DFT results

bare Cu(100) surface, ordered monolayer of the carboxylic acid C12H22O2 (R-COOH → RCOO* + ½ H2, R = undec-10-enyl), 4.51 molecules per nm², 2 per cell by rev-vdW-DF2 (remark: this kind of calculation missed its lab check) => monolayer thickness (from the uncoated surface's top atom to the molecules', not counting H) 13.9 Å
TiO2 (anatase, (101) surface, no adsorbates), ordered monolayer of the phosphonic acid C11H26NO3P (R-PO(OH)2 → RPO3H* + H*, R = 11-aminoundecyl, H* on a surface anion), 3.45 molecules per nm², 2 per cell by rev-vdW-DF2 (remark: this kind of calculation missed its lab check) => monolayer thickness (from the uncoated surface's top atom to the molecules', not counting H) 11.9 Å